rhombohedral MgZrF6 in R-3, no. 148 | DD-r2SCANH with spin-orbit coupling | offset of the lowest direct gap above the band gap computed with DD-r²SCANH: 0.05 eV
rhombohedral MgHfN2 in R-3m, no. 166 | DD-r2SCANH with spin-orbit coupling | offset of the lowest direct gap above the band gap computed with DD-r²SCANH: 1.21 eV